Calculated properties

With HSE06, we obtain for Si on C's site near the interface of nitrided SiO2 on the polar faces of 4H-SiC (3.1 Å into the 4H-SiC from interface 2, the C face, (000-1), of 4H-SiC against nitrided SiO2, at a site bonded to 4 Si) (remark: one site in one model; this method missed its lab check) a thermodynamic transition level ε(0/-2) relative to the 4H-SiC valence band maximum of 2.73 eV, an E_C − ε(0/-2) of 4H-SiC of 0.41 eV, an E(0/-2) − E_V, with E_V of amorphous SiO2 of 5.03 eV and a thermodynamic transition level (0/-2), energy below the conduction band minimum of amorphous SiO2 of 2.44 eV.